crystal	symmetry	system	theory	remark	result
hydroxylated monoclinic ZrO2(-111), with 4.5 bridging OH per nm²	-	dichlorobis(cyclopentadienyl)hafnium adsorbed, 1.33 nm² cell, gas at 10 Pa	transition-state theory on optB88-vdW//r²SCAN+rVV10	not checked against measurements; includes a rearrangement of the surface	log10 of the equilibrium fractional coverage of the molecular (non-dissociated) precursor state at 250 °C, ignoring its reactions -0.1
(La, Ta) co-doped rutile TiO2 with 1 La and 1 Ta on Ti sites in 8 formula units	-	most favorable arrangement found, P1 symmetry, no external stress	r²SCAN+rVV10	not checked against measurements; the rutile cell is partly reconstructed	O-projected weight of the valence band edge 0.98; fractional contribution of titanium to the conduction band edge 0.92
gold cluster (n = 2) on a bare monoclinic-phase HfO2(-111) substrate	-	most stable cluster geometry obtained, surface reaction not included	PBEsol	the same calculation in r2SCAN+rVV10 missed its lab check	−E_form per atom of the adsorbed cluster, relative to isolated adatoms (positive = stable) 1.16 eV; adatom detachment energy (one atom, final state an isolated adatom) 2.32 eV; formation energy per atom with respect to bulk metal 1.33 eV; energy released per atom on forming the adsorbed cluster from free gas-phase atoms (positive if exothermic) 2.41 eV
4H-SiC	P6_3mc	vacancy on the Si sublattice, 4H polytype, charge -3, spin 1/2, on the quasi-cubic site of Si, about Cs symmetry, nucleus: C with 3 Si at 1.78 to 1.79 Å, 3.39 Å from the atom with the most spin, mean of 2 alike	HSE06	-	smallest-magnitude principal component of the carbon-13 HFC tensor 6.15 MHz; middle principal component of the carbon-13 HFC tensor (ordered by magnitude) 6.19 MHz; principal ¹³C hyperfine coupling constant of largest magnitude 24.4 MHz; core contribution to A_iso(¹³C) -6.65 MHz
methylated amorphous SiO2 (a model of SiOCH), with 2.8 Si-CH3 and 1.4 OH per nm²	-	Mo(CO)6 adsorbed, 1.45 nm² cell, gas at 10 Pa	transition-state theory on rev-vdW-DF2//r²SCAN+rVV10	not checked against measurements; one patch of a glass that a learned potential made; the slab may have a lower form	log10 of the equilibrium fractional coverage of the molecular (non-dissociated) precursor state at 250 °C, ignoring its reactions -9.0
gas-phase reaction RuBr3 + SiH4 → RuHBr2 + SiH3Br	-	-	transition-state theory on r²SCAN-D4//PBE0-D3(BJ)	not checked against measurements; oxidative addition wasn't searched	log10 of the pseudo-first-order rate coefficient (s⁻¹) at 200 °C under 100 Pa of the co-reactant 3.4; log10 of the pseudo-first-order rate coefficient (s⁻¹) at 300 °C under 100 Pa of the co-reactant 3.3; log10 of the pseudo-first-order rate coefficient (s⁻¹) at 400 °C under 100 Pa of the co-reactant 3.3
bare amorphous InGaZnO4	-	C atom (in C2H5; bonded to 3 H and C) of reacted InEt3 (split into C4H10In (on O) and C2H5 (on In)), coverage 0.86 per nm²	r²SCAN ΔSCF on r²SCAN+rVV10 geometries	its lab check passed, but had no case like this; one small patch, and a learned potential made the glass; other products may be lower	C 1s XPS peak position on a binding-energy scale zeroed at the adsorbate-free surface's vacuum level and calibrated with one measured line 290.84 eV
V_O + H near the interface of a-HfO2 on a-InGaZnO4	-	a-HfO2 side of interface 1, d = 1.1 Å	r²SCAN	one site in one model; a nearby site is lower; a lower state of another sort isn't counted; a lower structure may be missing; the passivant doesn't stay bonded at the defect; binding against interstitial H probably comes from the glass's unlike sites, not an attraction; includes a wider rearrangement of the stack; not checked against measurements	H binding energy relative to interstitial H 5.6 Å into a-HfO2, positive if bound, E_F at midgap of a-InGaZnO4 2.04 eV
Cu at the fcc Ir Σ5 (310)[001] symmetric tilt GB	-	Γ = 1/0.94 atoms/nm²	r²SCAN	not checked against measurements	surface binding energy of the solute relative to a substitutional site in bulk Ir, negative for binding, for the site inherited from the cleaved boundary -0.55 eV
gaseous butanol (BuOH)	-	C atom (bonded to 2 H, O and C), molecule in vacuo	r²SCAN+rVV10	-	bonded C–H distance 1.10 Å; bonded C–O distance 1.43 Å; d(C–C) 1.51 Å
a-Al2O3 slab with 7.2 surface OH per nm²	-	reaction O-H* + SiMe2(NMe2)2 → O-SiMe2(NMe2)* + HNMe2 (SiMe2(NMe2)2 = bis(dimethylamino)dimethylsilane), supercell area of 1.11 nm²	HSE06-D3(BJ)//r²SCAN+rVV10	not checked against measurements; one patch of a glass that a learned potential made; the gaseous product is hardly bound there; the slab has a lower form	reaction energy from the separated reactants to the adsorbed products -0.74 eV
gaseous WF6(SMe2)	-	name: (dimethyl sulfide)hexafluorotungsten	ωB97M-V without VV10//ωB97X-D3(BJ)	-	permanent dipole moment 5.91 D
hafnon (HfSiO4)	-	oxygen divacancy, charge -3, spin 1/2, about C1 symmetry, nucleus: Si with 4 O at 1.59 to 1.64 Å, 3.21 Å from the atom with the most spin	PBEsol on HSE06 geometries	the isotropic part lacks core polarization	isotropic part of the ²⁹Si hyperfine tensor -21.5 MHz; axial spin-dipolar term b of the ²⁹Si A-tensor (A∥ = a_iso + 2b) -1.30 MHz
wurtzite CdS	-	Ta substitutional on Cd, using elemental reference phases for the atomic chemical potentials	HSE06	a hybrid suits this metal reservoir poorly; not checked against measurements	energy of defect formation with the Fermi level at the gap centre 0.53 eV; preferred defect charge q with the electron chemical potential at mid-gap 2 e; formation energy E_f of the defect with charge +3 for a Fermi level at the top of the valence band -2.67 eV; formation energy E_f of the defect with charge +2 for a Fermi level at the top of the valence band -1.70 eV; formation energy E_f of the defect with charge +1 for a Fermi level at the top of the valence band -0.23 eV
bare Mo(110) versus dried amorphous SiO2, with strained, exposed Si and 1.4 free OH per nm²	-	initial uptake of MoOCl4 with no inhibitor, P_prec = 10 Pa	transition-state theory on rev-vdW-DF2//r²SCAN+rVV10 (no better than guessing on published processes)	this method missed its lab check on sticking probabilities; first steps on ideal surfaces, not a film's selectivity; one patch of a glass that a learned potential made; the slab has a lower form; this approach missed its lab check on selectivity; uptake on Mo(110) may be too high; uptake on dried SiO2 may be too high	log10 of the uptake rate on Mo(110) over that on dried SiO2 (250 °C) 0.0; log10 of the uptake rate on Mo(110) over that on dried SiO2 (400 °C) 0.0
adsorbate-free Cu (111) facet	-	O atom (bonded to C, and to Cu of the surface) of intact adsorbed benzaldehyde, areal coverage of 1.14 per square nanometer	RPBE ΔSCF on r²SCAN+rVV10 geometries	not checked against measurements	core-level O 1s binding-energy shift (relative to O bonded to C in gaseous benzaldehyde, after adding the adsorbate-free surface's work function) -2.40 eV
the gas-phase dissociative ionization e⁻ + SMe → CH3 + S⁺ + 2 e⁻	-	parent molecule: methanethiyl radical	CCSD(T)//ωB97X-D3(BJ)	not checked against measurements	0 K thermochemical threshold energy 13.27 eV
the gas-phase oxidative addition Mo(CO)5 + HCl → MoHCl(CO)5	-	-	ωB97M-V//ωB97X-D3(BJ)	this method missed its lab check on activation energies; part of the path wasn't followed, so the barrier may be higher	enthalpy of activation at 298 K (singlet pathway, from separated reactants) -11.8 kJ mol⁻¹
gaseous tetrakis(ethylmethylamido)zirconium (Zr(NEtMe)4)	-	C atom (bonded to 2 H, N and C; one of 4 alike), molecule in vacuo	r²SCAN ΔSCF on r²SCAN+rVV10 geometries	its lab check passed, but lacked some of these elements	carbon 1s ionisation energy referred to the vacuum level and calibrated against one measured line 290.78 eV; shift in C 1s core ionisation energy relative to carbon attached to 4 H in CH4 gas -0.06 eV; C 1s XPS shift due to initial-state effects, relative to C with 4 bonded H neighbors in CH4 vapor 1.07 eV; screening contribution to the C 1s binding energy shift with respect to C bound to 4 H atoms in gaseous CH4 -1.13 eV
gas-phase dissociative electron attachment e⁻ + GeHMe → GeMe⁻ + H	-	-	r²SCAN-D4//ωB97X-D3(BJ)	not checked against measurements	0 K thermochemical threshold energy 1.86 eV
amorphous In-Zn oxide (In:Zn = 1:1)	-	Zn atom (bonded to 4 O at 1.92 to 2.04 Å), defect-free, quenched sample 2	HSE06 on r²SCAN geometries	such values missed their lab check; a learned potential made the glass	⁶⁷Zn NQCC (C_Q) 21.8 MHz
polar dissociation of an isolated IrCl(PF3)2 molecule to Ir(PF3)2⁺ and Cl⁻ by electron impact	-	-	r²SCAN-D4//ωB97X-D3(BJ)	not checked against measurements	0 K thermochemical threshold energy 8.56 eV
SiH2OC(CH3)(CHC(CH3)(O)) adsorbed on the Ru(10-15) surface	-	-	RPBE//rev-vdW-DF2	the same calculation in rev-vdW-DF2 missed its lab check; some starts fell apart, so it may be short-lived	formation energy ΔE_f with respect to gaseous CH4, H2O, SiH4 and H2 4.11 eV
gallium zinc oxide (amorphous, 5 Ga per 1 Zn)	-	Ga atom (bonded to 6 O; to 5 O without the defect; 3.56 Å from the defect) at interstitial H (charge -1; as H on metal; nearest metals Ga at 1.5 Å, Ga at 2.0 Å, Ga at 3.2 Å, Zn at 3.3 Å and Ga at 3.6 Å)	HSE06 on r²SCAN geometries	such values missed their lab check; a learned potential made the glass; usually not the lowest form at this charge; includes a lasting rearrangement of the glass	NQCC C_Q for Ga-71 19.1 MHz
a shorted capacitor of polar (Pca21) Hf0.5Zr0.5O2 (001) between W-ended WN(0001) electrodes	-	8 cation planes thick, ordered alloy, NiAs-type WN strained to fit the film, abrupt single-domain model, polarization counted from cubic fluorite	PBEsol on r²SCAN+rVV10 geometries	the same calculation in r2SCAN+rVV10 missed its lab check; the electrode is strained by up to 7.2%; includes any change in the interface's bonding	n-type SBH difference between polarization states (away from minus toward the electrode) 0.06 eV
wurtzite ZnO with Ca on 8.33% of the cation sites	-	stress-free, one quasi-random Zn44Ca4O48 cell	LDA	not checked against measurements	electromechanical coupling coefficient k_t² 10.8 %
amorphous In-Ga-Zn-O (In:Ga:Zn = 2:1:1)	-	In atom (bonded to 5 O; 2.63 Å from the defect) at interstitial H (charge -1; as a hydroxyl; nearest metals In at 2.6 Å, In at 2.7 Å, Zn at 2.8 Å, Ga at 2.8 Å and Zn at 3.2 Å)	r²SCAN	not checked against measurements; a learned potential made the glass; it may ionize in a larger cell; metals trap two of the electrons, and in HSE06 such forms are almost never as stable as charge +1; without the cell's charged background, about 0.2 eV higher per unit of positive charge; with the core hole its sign may differ	initial-state ΔBE(In 1s) vs. the In mean in the defect-free film 0.40 eV; In 1s BE shift (initial state only, same atom, defective minus pristine) 0.20 eV
self-trapped holes (a peroxide at charge +2) in amorphous In-Ga-Zn oxide (In:Ga:Zn = 5:1:3)	-	-	HSE06 (relaxed in HSE06)	a learned potential made the glass; not checked against measurements, and a related check on crystals missed	standard deviation over sites at the top of the valence band of the effective correlation energy U 0.39 eV
gas-phase dissociation Ru(acac) → Ru + acac	-	acac: acetylacetonato	CCSD(T)//ωB97X-D3(BJ)	not checked against measurements; a ground state's spin is unsure; an atom's spin-orbit lowering may be too small	bond cleavage energy at 0 K 3.32 eV
2H-MoTe2 (P63/mmc) with Ta on 12.5% of the Mo sites (1.6×10²¹ cm⁻³)	-	bulk layered crystal, periodic array of neutral dopants, at the undoped r2SCAN+rVV10 lattice, no spin-orbit coupling	HSE06 on r²SCAN+rVV10 geometries	this method missed its lab check; the band is ill-defined at some k-points; the mass is rough, as the band is strongly mixed; the sampled k-points may miss some valleys	optical effective mass of the valence-band holes 1.22 m₀; unscreened plasma energy ħω_p 1.36 eV
reactant complex of the gas-phase ligand exchange Co(acac)2 + BH3 → CoH(acac) + BH2OC(CH3)(CHC(CH3)(O))	-	quartet; acac: acetylacetonate	ωB97X-D3(BJ)	-	S − S(separated reactants) at 298 K and 1 bar -141.5 J/(mol K); net Hirshfeld charge on the first reactant moiety 0.34 e; sum of atomic spin populations over the first reactant 2.98
aqueous C10H9N2⁺	-	singlet, protonated at ring N; ligand, in any protonation state: 2,2′-bipyridine	B3LYP-D4/C-PCM with no outer waters	-	highest harmonic vibrational frequency 3424 cm-1